First-principles data

Within r2SCAN+rVV10, monoclinic Ta3Te5 in P2_1/m, monoclinic is found to have a density of 9.55 g cm⁻³, a decomposition energy (negative if stable) of 64 meV atom⁻¹, a cohesive energy per atom of 5.05 eV per atom and a total density of states (TDOS) at EF of 0.40 per eV per atom.